Simulation summary

Q: What does r²SCAN give for tetragonal Zn₄NiZr₅ (101) in No. 123 (9.6 Å thin film)?
A: The mean distance to the closest neighbouring atom is 2.739 Å, the vertical distance between the film's topmost and bottommost nuclei is 9.547 Å and the minimum distance between any two atoms is 2.503 Å.